Computed values

Q: What does r2SCAN give for gamma-CaSO4 [P6222]?
A: The ε_∞ (r2SCAN) is 2.35.
Experimentally, CaSO4 (anhydrite, Cmcm) has an electronic permittivity of 2.5 (polycrystal, optical frequencies).

Q: What does r2SCAN give for Mg2SiO4 [Fd-3m]?
A: The ε_∞ (r2SCAN) is 2.90.